1. a-InGaZnO (In:Ga:Zn = 1:3:6), O atom (bonded to 4 Zn; 3.05 Å from the defect) at an O vacancy holding one H (charge +1; as H on metal; the missing O was bonded to 1 In, 1 Ga and 2 Zn; nearest metals Ga at 1.9 Å, Zn at 2.0 Å, Zn at 2.4 Å, In at 2.8 Å and Zn at 3.6 Å): HSE06 on r²SCAN geometries (remark: such values missed their lab check; a learned potential made the glass) ¹⁷O C_Q -0.69 MHz
2. bare W(110) surface, reaction [C4H11O3P]* + Ru(tmm)(CO)3 → [C4H11O3P]Ru(tmm)(CO)2* + CO (Ru(tmm)(CO)3 = tricarbonyl(trimethylenemethane)ruthenium) at a full inhibitor layer of butylphosphonic acid (bound by BuPO3H2 → PC4H10O3* + ½ H2; 5.4 per nm²), less one molecule per cell,, slab cell with a surface area of 1.48 nm²: r²SCAN+rVV10 (remark: not checked against measurements; a structure isn't fully relaxed; from a constrained structure, not a true saddle; the reference layer relaxed to a lower form) transition-state level, with the zero of energy at the separated reactants 3.82 eV, barrier height measured from the adsorbed state 4.29 eV
3. second activated complex formed as HF breaks the Si–N bond of Si(NH2)2F–NHSiH3 (a cluster mimicking silicon nitride) in aqueous medium, 2 further explicit waters, etchant at 1 mol/L, associative path; at this point: Si-O forms and 2 H transfers: B3LYP-D4/C-PCM distance between the central Si and the leaving N 1.772 Å, unsigned wavenumber of the imaginary mode 954 cm⁻¹, bond-forming Si–O distance 2.045 Å, angle between the incoming and leaving groups at the reaction center 173 °
4. Al7BN8 (space group Cm), Cl interstitial defect (Cl_i), ordered alloy: DD-RSH-CAM nearest-neighbour distance dNN of Cl (neighbour: B), charge -1 1.78 Å
5. P4mm PbZr0.5Ti0.5O3(001) slab between two IrO2-terminated SrIrO3(001) electrodes held at the same potential, 17 cation planes thick, ending in PbO, ordered alloy, cubic perovskite SrIrO3 strained to fit the film, abrupt single-domain model: PBEsol with a finer k-mesh on r²SCAN+rVV10 geometries (remark: the same calculation in HSE06 missed its lab check; sensitive to spin) electron SBH at the interface on the tail side of the polarization vector 1.59 eV, electron Schottky barrier height with polarization pointing toward the interface 0.50 eV, hole SBH at the interface on the tail side of the polarization vector 0.82 eV, hole injection barrier at the electrode to which the polarization points 1.91 eV
6. Pd2Si (space group P-62m), free-standing 0.79 nm diameter [0001] nanowire, 12 atoms per repeat, as Pd8Si4: PBEsol on rescaled r²SCAN geometries (remark: this method missed its lab check on elements' work functions) work function 4.67 eV
7. Al2La (space group Fd-3m), La vacancy: RPBE (remark: the same calculation in r2SCAN missed its lab check on diffusion in compounds) activation energy for migration 0.56 eV, diffusion activation energy Q, E_f + Em, stoichiometric composition at 300 °C 1.81 eV
8. Zn0.67Mg0.33O (wurtzite), Sn content 2.08% of cation sites, compensating cation vacancies 2.08% of cation sites, σ = 0, Zn30Mg16SnO48 SQS (one configuration), homogeneous P reversal, wurtzite → h-BN-like → inverted wurtzite: r2SCAN meta-GGA (remark: the same calculation in r2SCAN+rVV10 missed its lab check; real films switch at far lower fields) homogeneous-switching coercive field from the path's steepest slope, forward 6.0 MV/cm, ideal coercive field from the steepest point of the switching energy profile, backward 7.1 MV/cm
9. N_Se defect in a free-standing InSe monolayer: r²SCAN+rVV10 (remark: such values missed their lab check) charge-state transition level (0/+1) referenced to the VBM -0.23 eV, charge-state transition level (0/+1) under the CBM 2.30 eV, Fermi-level position of the +1/0 charge-state transition, with the vacuum level as zero -6.50 eV, charge-state transition level (-1/0) referenced to the VBM 1.17 eV, charge-state transition level (-1/0) under the CBM 0.90 eV, Fermi-level position of the 0/-1 charge-state transition, with the vacuum level as zero -5.10 eV
10. 4H-carborundum (space group P63mc), vacancy-F pair (V_C–F_C), 4H polytype, charge +1, on the C site with 4 Si at 1.89 Å and the C site with 4 Si at 1.88 to 1.90 Å, atom: F with 1 Si at 1.64 Å, part of the defect: PBEsol ΔSCF on r²SCAN geometries (remark: such values missed their lab check, which had only other elements; less sure, as charge may have moved towards the hole) F 1s BE shift referenced to the fluorine-on-carbon defect with charge +1 -0.80 eV
11. titanium trialuminide (space group I4/mmm), F_i diffusion: r2SCAN meta-GGA (remark: not checked against measurements) migration energy Em within the (001) plane excluding ZPE 0.17 eV, zero-point-corrected activation energy for migration in the (001) plane 0.15 eV
12. amorphous InGaZnO4 with a low mass density of 5.53 g cm⁻³, In atom (neighbours O at 2.03, 2.14, 2.18 and 2.25 Å; nearest metal Zn at 2.96 Å; 1.88 Å from the defect) with the most spin in its sphere at an O vacancy (charge +1; the missing O was bonded to 2 In and 2 Zn; nearest metals In at 1.9 Å, In at 2.2 Å, Zn at 2.4 Å, Zn at 3.1 Å and Zn at 3.6 Å): HSE06 on r²SCAN geometries (remark: a learned potential made the glass; this form is never the stable one in HSE06) s-orbital spin population in the atom's PAW sphere 0.099 electrons, p-electron spin moment of the atom within its PAW sphere 0.069 electrons, d contribution to the atomic spin moment inside the PAW sphere 0.009 electrons